compound & system & functional & remark & result \\
\hline
interstitial O near the interface of HfO2/SiO2 on Si(110) & 0.7 Å into the amorphous SiO2 from interface 1, the upper (110) face of Si against SiO2, bonded to 2 Si at charge 0, bonded to 2 Si at charge -2 & HISS & one site in one model; one charge is only metastable; its rebonding leaves an atom further out short of a bond; the defect moves or rebonds away from this site; its depth differs with its charge; the same calculation in HSE06 missed its lab check & thermodynamic charge-state transition energy (0/-1) from the top of the silicon valence band 4.65 eV; thermodynamic charge-state transition energy (0/-2) from the top of the silicon valence band 3.01 eV \\
interstitial O near the interface of Si2N2O on Si(001) & 4.4 Å into the amorphous Si2N2O from interface 1, bonded to 2 Si at charge 0, bonded to 3 Si at charge -2 & r2SCAN meta-GGA & one site in one model; one charge is only metastable; includes a wider rearrangement of the stack; the same calculation in HSE06 missed its lab check & thermodynamic charge-state transition energy (0/-1) from the top of the silicon valence band 2.26 eV \\
O vacancy defect near the Si(001)–nitrided SiO$_{2}$ interface & a-SiO$_{2}$ side, 1.1 Å from interface 1, site with 2 Si nearest neighbors & HISS & one site in one model; one charge is only metastable; the same calculation in HSE06 missed its lab check & thermodynamic charge-state transition energy (+2/+1) from the top of the silicon valence band -0.10 eV; thermodynamic charge-state transition energy (+2/0) from the top of the silicon valence band -1.18 eV; thermodynamic charge-state transition energy (+1/0) from the top of the silicon valence band -2.26 eV \\
O vacancy with 2 H atoms added near the interface between Si$_{4}$O$_{5}$N$_{2}$ and Si(001) & d$_{int}$ = 4.7 Å (in a-Si$_{4}$O$_{5}$N$_{2}$, from interface #1) & HISS & one site in one model; one charge is only metastable; the passivant doesn't stay bonded at the defect; its depth differs with its charge; the same calculation in HSE06 missed its lab check & thermodynamic charge-state transition energy (+1/0) from the top of the silicon valence band -3.93 eV \\
H_i near the interfaces of ZrO$_{2}$ with a SiO$_{2}$ interlayer on Si(001) & interface 2 (first one between SiO$_{2}$ and ZrO$_{2}$), 1.4 Å into a-SiO$_{2}$, bonded to 1 O (charge +1) or 3 Zr (charge -1) & r2SCAN meta-GGA & one site in one model; its depth differs with its charge; the same calculation in HSE06 missed its lab check & thermodynamic charge-state transition energy (+1/-1) from the top of the silicon valence band 0.53 eV \\
interstitial H near the interface of Al2O3 on Si(001) & 0.8 Å into the amorphous Al2O3 from interface 2, the lower (001) face of Si against Al2O3, bonded to 1 O at charge +1, bonded to 1 Si at charge -1 & TASK & one site in one model; a metastable level in HSE06; the defect moves or rebonds away from this site; the same calculation in HSE06 missed its lab check & thermodynamic charge-state transition energy (+1/0) from the top of the silicon valence band 0.75 eV \\
a Si dangling bond (backed by two Si and one O) with added S near the interface of HfO2 on Si(001) & 0.5 Å into the Si from interface 1, the upper (001) face of Si against HfO2 & HSE06 hybrid DFT & one site in one model; a lower structure may be missing; the passivant also bonds to other atoms; the defect moves or rebonds away from this site; this method missed its lab check & thermodynamic charge-state transition energy (+1/-1) from the top of the silicon valence band 0.29 eV \\
S atom substituting the N of an N dangling bond with two Si back-bonds near the interface of Si$_{3}$N$_{4}$ with Si(001) & d$_{int}$ = 0.4 Å (in a-Si$_{3}$N$_{4}$, from interface #1) & HSE06 hybrid DFT & one site in one model; one charge is only metastable; its depth differs with its charge; this method missed its lab check & thermodynamic charge-state transition energy (+2/+1) from the top of the silicon valence band -0.22 eV; thermodynamic charge-state transition energy (+1/0) from the top of the silicon valence band -1.69 eV \\